step Rh(CH₂CHCH₂)₃* + H* → Rh(CH₂CHCH₂)₂* + CH₃CHCH₂* on Rh(111) with a preadsorbed H coverage of 5.1 nm⁻², 1.57 nm² of surface per periodic cell by harmonic transition-state theory on rev-vdW-DF2 (remark: this method missed its lab check on clean surfaces' barriers; a lower path, on which other bonds change too, may exist; the path may rise further; only an estimate, as no saddle converged; may be too fast, as any rise to the separated fragments isn't counted) => log10 of the forward rate constant in s⁻¹ (200 °C, per site at unit coverages) 6.2, log10 of the forward rate constant in s⁻¹ (300 °C, per site at unit coverages) 7.2, log10 of the forward rate constant in s⁻¹ (400 °C, per site at unit coverages) 7.8